Calculated properties

compound & system & method & remark & result \\
\hline
Cu substituting for Ru at the coincidence interface of RuAl(110) with Ta-terminated WC-type TaN(0001) & one solute atom per 1.51 nm², matched at 6:10 surface cells, rotated by 24.7°, TaN strained by 1.6% and -0.5% & PBEsol & not checked against measurements; an idealized interface, with no sites tried inside the TaN & min E_seg vs. substitutional solute in bulk RuAl (E_seg < 0: segregation favored) 0.03 eV \\
titanium substituting for ruthenium at the Σ9 (221)[1-10] symmetric tilt grain boundary in CsCl-type RuAl & substituting for Ru 1.3 Å from the boundary plane, one solute atom per 0.80 nm² & r2SCAN & not checked against measurements & E_seg vs. substitutional solute in bulk RuAl (E_seg < 0: segregation favored) -0.86 eV \\